Calculated properties

At the HISS level, oxygen vacancy with incorporated sulfur near the interface between amorphous HfO2 and the amorphous In2O3 beneath it (5.4 Å into the amorphous HfO2 from interface 1) (remark: one site in one model; a nearby site is lower; a lower state of another sort isn't counted; a lower structure may be missing; the defect moves or rebonds away from this site; includes a wider rearrangement of the stack; an unsure charge correction; its depth differs with its charge; not checked against measurements) shows a sulfur binding energy (positive when bound, relative to the free atom) for E_F at the top of the valence band of amorphous In2O3 of 14.24 eV and an E_bind of S (isolated-atom reference, positive = stable against loss of the atom), E_F at mid-gap of amorphous In2O3 of 8.32 eV.
At the HISS level, an O vacancy plus S close to the interface between Al2O3 and the (0001) face of GaN (0.8 Å into the amorphous Al2O3 from interface 1, the Ga face, (0001), of GaN against Al2O3) (remark: one site in one model; not checked against measurements) shows a sulfur binding energy (positive when bound, relative to the free atom) for a charge-conserving reaction at q = +1 of 2.76 eV, a sulfur binding energy (positive when bound, relative to the free atom) for a charge-conserving reaction at q = 0 of 4.62 eV and a S removal energy referenced to the free atom at E_F = E_v + E_g of GaN (positive if bound) of 4.62 eV.